Computed values

transition-state theory on rev-vdW-DF2//r²SCAN+rVV10 predicts that MoOCl4 adsorbed on a-InGaZnO4 slab with 6.9 surface OH per nm² (1.16 nm² cell, gas at 10 Pa) (remark: not checked against measurements; includes a rearrangement of the surface; one patch of a glass that a learned potential made; the adsorbed molecule has a nearly broken bond; the slab has a lower form) has a base-10 logarithm of the equilibrium fractional coverage of the intact adsorbate at 250 °C, without reactions of 0.0.
transition-state theory on rev-vdW-DF2//r²SCAN+rVV10 gives HfCl4 adsorbed on a full inhibitor layer of butanethiol (bound by BuSH + OH* → C4H9S* + H2O; 3.8 per nm²) on model Ru native oxide: disordered RuO2 overlayer on Ru(0001), 3.8 OH per nm² (1.57 nm² cell, gas at 10 Pa) (remark: not checked against measurements; its electronic state is in doubt; one patch of a glass that a learned potential made; with estimated vibrations) a base-10 logarithm of the equilibrium fractional coverage of the intact adsorbate at 250 °C, without reactions of -5.2.
transition-state theory on r²SCAN+rVV10 gives dicarbonyl(cyclopentadienyl)(ethyl)ruthenium adsorbed on a full inhibitor layer of acetic acid (bound by AcOH → C2H3O2* + ½ H2; 5.6 per nm²), less one molecule per cell, on clean TiN(100) (1.78 nm² cell, gas at 10 Pa) (remark: not checked against measurements; with estimated vibrations) a base-10 logarithm of the equilibrium fractional coverage of the intact adsorbate at 250 °C, without reactions of -2.9.
transition-state theory on optB88-vdW//r²SCAN+rVV10 predicts that TaCl5 adsorbed on a full inhibitor layer of aniline (bound by aniline → C6H6N* + ½ H2; 2.7 per nm²), less one molecule per cell, on clean W(110) (1.48 nm² cell, gas at 10 Pa) (remark: not checked against measurements; with estimated vibrations) has a base-10 logarithm of the equilibrium fractional coverage of the intact adsorbate at 400 °C, without reactions of 0.0.
transition-state theory on HSE06-D3(BJ)//r²SCAN+rVV10 gives HfCl4 adsorbed on a full inhibitor layer of (dimethylamino)trimethylsilane (bound by SiMe3(NMe2) → SiMe3(NMe2)*; 0.9 per nm²) on fluorine-functionalized amorphous Al2O3 at a coverage of 7.2 F/nm² (1.11 nm² cell, gas at 10 Pa) (remark: not checked against measurements; one patch of a glass that a learned potential made; the slab has a lower form; with estimated vibrations) a base-10 logarithm of the equilibrium fractional coverage of the intact adsorbate at 250 °C, without reactions of -0.2.
transition-state theory on optB88-vdW//r²SCAN+rVV10 gives dimethylbis(methylcyclopentadienyl)hafnium adsorbed on a full inhibitor layer of aniline (bound by aniline → C6H6N* + ½ H2; 5.4 per nm²), less one molecule per cell, on clean Cu(111) (1.48 nm² cell, gas at 10 Pa) (remark: not checked against measurements; with estimated vibrations) a base-10 logarithm of the equilibrium fractional coverage of the intact adsorbate at 250 °C, without reactions of -6.9.
transition-state theory on rev-vdW-DF2//r²SCAN+rVV10 predicts that MoCl5 adsorbed on a full inhibitor layer of aniline (bound by aniline → C6H6N* + ½ H2; 3.3 per nm²) on clean Ru(10-10) (0.92 nm² cell, gas at 10 Pa) (remark: not checked against measurements; each molecule is taken to wait as the bound ion; its electronic state is in doubt; r2SCAN+rVV10's magnetism here may be an artefact; the adsorbed precursor is ionized, so this holds only at about one per cell; with estimated vibrations) has a base-10 logarithm of the equilibrium fractional coverage of the intact adsorbate at 400 °C, without reactions of -1.4.
transition-state theory on rev-vdW-DF2//r²SCAN+rVV10 gives MoOF4 adsorbed on distorted bare cubic TaN(100) surface (1.54 nm² cell, gas at 10 Pa) (remark: not checked against measurements; a structure isn't fully relaxed; its electronic state is in doubt; the ideal slab's distortion is peculiar to this cell) a base-10 logarithm of the equilibrium fractional coverage of the intact adsorbate at 250 °C, without reactions of 0.0.